DFT results

At the MS2 level, NbZn2Si (P4/mmm) shows a density of states within about 0.2 eV of the Fermi level of 0.488 states/eV per atom and a mean Fermi velocity of 5.618 10⁵ m/s.
According to PET-MAD-S 1.6 (machine-learned potential), Fr2KLaI6 (Fm-3m) has a formation energy of -1.89 eV per atom.
According to DFT (PBEsol), Ge2Si (P3m1) (-2.25% biaxial strain in the (0001) plane) has a volume of 21.0 Å³ per atom.
At the DFT (PBEsol) level, yttrium niobate (I4_1/amd) shows a formation energy of -3.13 eV per atom.